| formula | space group | system | lab value | functional | theoretical band gap [eV] |
|---|---|---|---|---|---|
| Ge2N2O | Cmc21 | +1.5% uniaxial strain along [100] | - | BLYP | 2.88 |
| Cd3Zn2Se3Te2 | Cm, monoclinic | -2.25% uniaxial strain along [100], other dimensions held | - | DFT (r2SCAN) | 1.00 |
| Hg4Zn3Se2Te5 | R3m, rhombohedral | +4.5% shear strain between [1-100] and [0001] | - | BEEF-vdW | 0.00 |
| Y5AgIn4 | P4/mmm, tetragonal | - | - | hybrid DFT (HSE06) | 0.00 |
| face-centered cubic nickel | - | +1% biaxial strain in the (110) plane | unstrained Ni (Fm-3m): band gap = 0 eV (a metal, no gap) | DFT (LDA) | 0.00 |
| SnTaMoS6 | P3m1, trigonal | at 4.5 GPa | - | r2SCAN+rVV10 | 0.00 |
| Y2GaAl4Si | Amm2, orthorhombic | - | - | DFT (LDA) | 0.00 |
| W2AlC | P63/mmc, hexagonal | +1.12% shear strain between [11-20] and [0001] | - | hybrid DFT (HSE06) | 0.00 |